Simulation summary

Within r2SCAN+rVV10, IrF3 in C2/m is found to have a layer ionisation energy of 6.95 eV, a layer electron affinity of 4.57 eV, a layer thickness between outermost nuclei of 1.99 Å, a layer spacing in the crystal of 4.23 Å and a shortest contact between layers of 2.83 Å.